Simulation summary

Crystal & Space group & Case & Method & DOS within ~0.4 eV of E$_{F}$ [states/eV per atom] \\
\hline
Sc2Pd2Ge & C2/c & Au substituting for Pd, 1 in 12 & r2SCAN+SOC & 0.502 \\
magnesium lanthanum indium nitride MgLa$_{2}$InN & P4/mmm & neutral In self-interstitial, 30-site supercell & r2SCAN+D3(BJ)-ATM & 0.393 \\